First-principles data

According to PBEsol + Boltzmann transport with a constant mean free path, SrTl in Pm-3m (r2SCAN-relaxed structure) (remark: not checked against measurements) has a transverse orbital magnetoresistance Δρ/ρ (averaged over three axes, with field times mean free path at 100 T nm) of 1.3 %, a transverse orbital magnetoresistance Δρ/ρ (averaged over three axes, with field times mean free path at 1000 T nm) of 29 %, a longitudinal orbital magnetoresistance Δρ/ρ (averaged over three axes, with field times mean free path at 100 T nm) of 0.46 % and a longitudinal orbital magnetoresistance Δρ/ρ (averaged over three axes, with field times mean free path at 1000 T nm) of 5.7 %.
At the r2SCAN + spin-orbit coupling + Boltzmann transport with a constant mean free path level, NbRuP in Pnma (r2SCAN structure, axes b < a < c) (remark: not checked against measurements) shows a transverse orbital magnetoresistance Δρ/ρ (averaged over three axes, with field times mean free path at 100 T nm) of 2.2 %, a transverse orbital magnetoresistance Δρ/ρ (averaged over three axes, with field times mean free path at 1000 T nm) of 72 %, a longitudinal orbital magnetoresistance Δρ/ρ (averaged over three axes, with field times mean free path at 100 T nm) of 0.55 % and a longitudinal orbital magnetoresistance Δρ/ρ (averaged over three axes, with field times mean free path at 1000 T nm) of 11 %.
According to LAK + Boltzmann transport with a constant mean free path, LaOsSi3 in I4mm (r2SCAN-relaxed structure) (remark: not checked against measurements) has a transverse orbital magnetoresistance Δρ/ρ (averaged over three axes, with field times mean free path at 100 T nm) of 0.61 %, a transverse orbital magnetoresistance Δρ/ρ (averaged over three axes, with field times mean free path at 1000 T nm) of 24 %, a longitudinal orbital magnetoresistance Δρ/ρ (averaged over three axes, with field times mean free path at 100 T nm) of 0.20 % and a longitudinal orbital magnetoresistance Δρ/ρ (averaged over three axes, with field times mean free path at 1000 T nm) of 6.5 %.
At the HSE06 + Boltzmann transport with a constant mean free path level, ZrRuSi in P-62m (r2SCAN-relaxed structure) (remark: not checked against measurements) shows a transverse orbital magnetoresistance Δρ/ρ (averaged over three axes, with field times mean free path at 100 T nm) of 1.7 %, a transverse orbital magnetoresistance Δρ/ρ (averaged over three axes, with field times mean free path at 1000 T nm) of 57 %, a longitudinal orbital magnetoresistance Δρ/ρ (averaged over three axes, with field times mean free path at 100 T nm) of 0.66 % and a longitudinal orbital magnetoresistance Δρ/ρ (averaged over three axes, with field times mean free path at 1000 T nm) of 13 %.
According to PBEsol + Boltzmann transport with a constant mean free path, Y3Tl5 in Cmcm (r2SCAN cell and atomic positions, with c > a > b) (remark: not checked against measurements) has a transverse orbital magnetoresistance Δρ/ρ (averaged over three axes, with field times mean free path at 100 T nm) of 4.6 %, a transverse orbital magnetoresistance Δρ/ρ (averaged over three axes, with field times mean free path at 1000 T nm) of 77 %, a longitudinal orbital magnetoresistance Δρ/ρ (averaged over three axes, with field times mean free path at 100 T nm) of 1.9 % and a longitudinal orbital magnetoresistance Δρ/ρ (averaged over three axes, with field times mean free path at 1000 T nm) of 22 %.
At the HSE06 + Boltzmann transport with a constant mean free path level, Lu3Cu3Ga8 in Immm (r²SCAN geometry, a < b < c setting) (remark: not checked against measurements) shows a transverse orbital magnetoresistance Δρ/ρ (averaged over three axes, with field times mean free path at 100 T nm) of 4.0 %, a transverse orbital magnetoresistance Δρ/ρ (averaged over three axes, with field times mean free path at 1000 T nm) of 77 %, a longitudinal orbital magnetoresistance Δρ/ρ (averaged over three axes, with field times mean free path at 100 T nm) of 1.7 % and a longitudinal orbital magnetoresistance Δρ/ρ (averaged over three axes, with field times mean free path at 1000 T nm) of 27 %.
At the r2SCAN + Boltzmann transport with a constant mean free path level, LaNi2Si2 in I4/mmm (r2SCAN-relaxed structure) (remark: not checked against measurements) shows a transverse orbital magnetoresistance Δρ/ρ (averaged over three axes, with field times mean free path at 100 T nm) of 1.0 %, a transverse orbital magnetoresistance Δρ/ρ (averaged over three axes, with field times mean free path at 1000 T nm) of 20 %, a longitudinal orbital magnetoresistance Δρ/ρ (averaged over three axes, with field times mean free path at 100 T nm) of 0.36 % and a longitudinal orbital magnetoresistance Δρ/ρ (averaged over three axes, with field times mean free path at 1000 T nm) of 7.0 %.
According to LAK + Boltzmann transport with a constant mean free path, La3Nb2N6 in I4/mmm (r2SCAN-relaxed structure) (remark: not checked against measurements) has a transverse orbital magnetoresistance Δρ/ρ (averaged over three axes, with field times mean free path at 100 T nm) of 0.93 %, a transverse orbital magnetoresistance Δρ/ρ (averaged over three axes, with field times mean free path at 1000 T nm) of 36 %, a longitudinal orbital magnetoresistance Δρ/ρ (averaged over three axes, with field times mean free path at 100 T nm) of 0.51 % and a longitudinal orbital magnetoresistance Δρ/ρ (averaged over three axes, with field times mean free path at 1000 T nm) of 9.0 %.
According to LAK + Boltzmann transport with a constant mean free path, YRh2B2C in I4/mmm (r2SCAN structure) (remark: not checked against measurements) has a transverse orbital magnetoresistance Δρ/ρ (averaged over three axes, with field times mean free path at 100 T nm) of 1.1 %, a transverse orbital magnetoresistance Δρ/ρ (averaged over three axes, with field times mean free path at 1000 T nm) of 24 %, a longitudinal orbital magnetoresistance Δρ/ρ (averaged over three axes, with field times mean free path at 100 T nm) of 0.36 % and a longitudinal orbital magnetoresistance Δρ/ρ (averaged over three axes, with field times mean free path at 1000 T nm) of 9.0 %.
At the PBEsol + Boltzmann transport with a constant mean free path level, C16 Zr2Ni in I4/mcm (r2SCAN-relaxed structure) (remark: not checked against measurements) shows a transverse orbital magnetoresistance Δρ/ρ (averaged over three axes, with field times mean free path at 100 T nm) of 3.1 %, a transverse orbital magnetoresistance Δρ/ρ (averaged over three axes, with field times mean free path at 1000 T nm) of 78 %, a longitudinal orbital magnetoresistance Δρ/ρ (averaged over three axes, with field times mean free path at 100 T nm) of 1.7 % and a longitudinal orbital magnetoresistance Δρ/ρ (averaged over three axes, with field times mean free path at 1000 T nm) of 32 %.
At the r2SCAN + Boltzmann transport with a constant mean free path level, Li2IrIn in F-43m (r2SCAN structure) (remark: not checked against measurements) shows a transverse orbital magnetoresistance Δρ/ρ (averaged over three axes, with field times mean free path at 100 T nm) of 0.55 %, a transverse orbital magnetoresistance Δρ/ρ (averaged over three axes, with field times mean free path at 1000 T nm) of 20 %, a longitudinal orbital magnetoresistance Δρ/ρ (averaged over three axes, with field times mean free path at 100 T nm) of 0.23 % and a longitudinal orbital magnetoresistance Δρ/ρ (averaged over three axes, with field times mean free path at 1000 T nm) of 5.4 %.
At the r2SCAN + Boltzmann transport with a constant mean free path level, LuHCl in R-3m (r2SCAN-relaxed structure) (remark: not checked against measurements; without dispersion, so weakly bound layers or chains may lie too far apart) shows a transverse orbital magnetoresistance Δρ/ρ (averaged over three axes, with field times mean free path at 100 T nm) of 0.94 %, a transverse orbital magnetoresistance Δρ/ρ (averaged over three axes, with field times mean free path at 1000 T nm) of 63 %, a longitudinal orbital magnetoresistance Δρ/ρ (averaged over three axes, with field times mean free path at 100 T nm) of 0.13 % and a longitudinal orbital magnetoresistance Δρ/ρ (averaged over three axes, with field times mean free path at 1000 T nm) of 2.0 %.
At the r2SCAN + spin-orbit coupling + Boltzmann transport with a constant mean free path level, Zr5AgPb3 in P63/mcm (r2SCAN-relaxed structure) (remark: not checked against measurements) shows a transverse orbital magnetoresistance Δρ/ρ (averaged over three axes, with field times mean free path at 100 T nm) of 4.3 %, a transverse orbital magnetoresistance Δρ/ρ (averaged over three axes, with field times mean free path at 1000 T nm) of 93 %, a longitudinal orbital magnetoresistance Δρ/ρ (averaged over three axes, with field times mean free path at 100 T nm) of 2.0 % and a longitudinal orbital magnetoresistance Δρ/ρ (averaged over three axes, with field times mean free path at 1000 T nm) of 33 %.
At the HSE06 + Boltzmann transport with a constant mean free path level, Y4Rh9Si5 in R-3m (r2SCAN-relaxed structure) (remark: not checked against measurements) shows a transverse orbital magnetoresistance Δρ/ρ (averaged over three axes, with field times mean free path at 100 T nm) of 3.6 %, a transverse orbital magnetoresistance Δρ/ρ (averaged over three axes, with field times mean free path at 1000 T nm) of 75 %, a longitudinal orbital magnetoresistance Δρ/ρ (averaged over three axes, with field times mean free path at 100 T nm) of 1.6 % and a longitudinal orbital magnetoresistance Δρ/ρ (averaged over three axes, with field times mean free path at 1000 T nm) of 34 %.
According to HSE06 + Boltzmann transport with a constant mean free path, LaRhGe3 in I4mm (r2SCAN-relaxed structure) (remark: not checked against measurements) has a transverse orbital magnetoresistance Δρ/ρ (averaged over three axes, with field times mean free path at 100 T nm) of 1.1 %, a transverse orbital magnetoresistance Δρ/ρ (averaged over three axes, with field times mean free path at 1000 T nm) of 34 %, a longitudinal orbital magnetoresistance Δρ/ρ (averaged over three axes, with field times mean free path at 100 T nm) of 0.53 % and a longitudinal orbital magnetoresistance Δρ/ρ (averaged over three axes, with field times mean free path at 1000 T nm) of 12 %.
At the LAK + Boltzmann transport with a constant mean free path level, YNiAl4 in Cmcm (r²SCAN geometry, a < c < b setting) (remark: not checked against measurements) shows a transverse orbital magnetoresistance Δρ/ρ (averaged over three axes, with field times mean free path at 100 T nm) of 1.9 %, a transverse orbital magnetoresistance Δρ/ρ (averaged over three axes, with field times mean free path at 1000 T nm) of 46 %, a longitudinal orbital magnetoresistance Δρ/ρ (averaged over three axes, with field times mean free path at 100 T nm) of 1.2 % and a longitudinal orbital magnetoresistance Δρ/ρ (averaged over three axes, with field times mean free path at 1000 T nm) of 19 %.
At the r2SCAN + spin-orbit coupling + Boltzmann transport with a constant mean free path level, breithauptite (NiSb) in P63/mmc (r2SCAN structure) (remark: not checked against measurements) shows a transverse orbital magnetoresistance Δρ/ρ (averaged over three axes, with field times mean free path at 100 T nm) of 1.2 %, a transverse orbital magnetoresistance Δρ/ρ (averaged over three axes, with field times mean free path at 1000 T nm) of 35 %, a longitudinal orbital magnetoresistance Δρ/ρ (averaged over three axes, with field times mean free path at 100 T nm) of 0.37 % and a longitudinal orbital magnetoresistance Δρ/ρ (averaged over three axes, with field times mean free path at 1000 T nm) of 8.1 %.
According to r2SCAN + Boltzmann transport with a constant mean free path, L12 PdCu3 (r2SCAN-relaxed structure) (remark: not checked against measurements) has a transverse orbital magnetoresistance Δρ/ρ (averaged over three axes, with field times mean free path at 100 T nm) of 1.6 %, a transverse orbital magnetoresistance Δρ/ρ (averaged over three axes, with field times mean free path at 1000 T nm) of 19 %, a longitudinal orbital magnetoresistance Δρ/ρ (averaged over three axes, with field times mean free path at 100 T nm) of 0.24 % and a longitudinal orbital magnetoresistance Δρ/ρ (averaged over three axes, with field times mean free path at 1000 T nm) of 3.8 %.
At the r2SCAN + Boltzmann transport with a constant mean free path level, Ti2ReB2 in P4/mbm (r2SCAN-relaxed structure) (remark: not checked against measurements) shows a transverse orbital magnetoresistance Δρ/ρ (averaged over three axes, with field times mean free path at 100 T nm) of 1.3 %, a transverse orbital magnetoresistance Δρ/ρ (averaged over three axes, with field times mean free path at 1000 T nm) of 39 %, a longitudinal orbital magnetoresistance Δρ/ρ (averaged over three axes, with field times mean free path at 100 T nm) of 0.57 % and a longitudinal orbital magnetoresistance Δρ/ρ (averaged over three axes, with field times mean free path at 1000 T nm) of 6.4 %.
At the r2SCAN + spin-orbit coupling + Boltzmann transport with a constant mean free path level, LaAuCd in P-62m (r2SCAN-relaxed structure) (remark: not checked against measurements) shows a transverse orbital magnetoresistance Δρ/ρ (averaged over three axes, with field times mean free path at 100 T nm) of 1.8 %, a transverse orbital magnetoresistance Δρ/ρ (averaged over three axes, with field times mean free path at 1000 T nm) of 52 %, a longitudinal orbital magnetoresistance Δρ/ρ (averaged over three axes, with field times mean free path at 100 T nm) of 0.82 % and a longitudinal orbital magnetoresistance Δρ/ρ (averaged over three axes, with field times mean free path at 1000 T nm) of 15 %.
At the LAK + Boltzmann transport with a constant mean free path level, L12 CuAu3 (r2SCAN-relaxed structure) (remark: not checked against measurements) shows a transverse orbital magnetoresistance Δρ/ρ (averaged over three axes, with field times mean free path at 100 T nm) of 3.1 %, a transverse orbital magnetoresistance Δρ/ρ (averaged over three axes, with field times mean free path at 1000 T nm) of 56 %, a longitudinal orbital magnetoresistance Δρ/ρ (averaged over three axes, with field times mean free path at 100 T nm) of 0.86 % and a longitudinal orbital magnetoresistance Δρ/ρ (averaged over three axes, with field times mean free path at 1000 T nm) of 15 %.
According to LAK + Boltzmann transport with a constant mean free path, Sr7Au3 in P63mc (r2SCAN structure) (remark: not checked against measurements) has a transverse orbital magnetoresistance Δρ/ρ (averaged over three axes, with field times mean free path at 100 T nm) of 4.7 %, a transverse orbital magnetoresistance Δρ/ρ (averaged over three axes, with field times mean free path at 1000 T nm) of 86 %, a longitudinal orbital magnetoresistance Δρ/ρ (averaged over three axes, with field times mean free path at 100 T nm) of 1.6 % and a longitudinal orbital magnetoresistance Δρ/ρ (averaged over three axes, with field times mean free path at 1000 T nm) of 21 %.
At the PBEsol + Boltzmann transport with a constant mean free path level, TaRhP in Pnma (r2SCAN cell and atomic positions, with c > a > b) (remark: not checked against measurements) shows a transverse orbital magnetoresistance Δρ/ρ (averaged over three axes, with field times mean free path at 100 T nm) of 2.2 %, a transverse orbital magnetoresistance Δρ/ρ (averaged over three axes, with field times mean free path at 1000 T nm) of 58 %, a longitudinal orbital magnetoresistance Δρ/ρ (averaged over three axes, with field times mean free path at 100 T nm) of 1.7 % and a longitudinal orbital magnetoresistance Δρ/ρ (averaged over three axes, with field times mean free path at 1000 T nm) of 36 %.
According to r2SCAN + spin-orbit coupling + Boltzmann transport with a constant mean free path, La7Rh3 in P63mc (r2SCAN-relaxed structure) (remark: not checked against measurements) has a transverse orbital magnetoresistance Δρ/ρ (averaged over three axes, with field times mean free path at 100 T nm) of 6.6 %, a transverse orbital magnetoresistance Δρ/ρ (averaged over three axes, with field times mean free path at 1000 T nm) of 140 %, a longitudinal orbital magnetoresistance Δρ/ρ (averaged over three axes, with field times mean free path at 100 T nm) of 2.5 % and a longitudinal orbital magnetoresistance Δρ/ρ (averaged over three axes, with field times mean free path at 1000 T nm) of 35 %.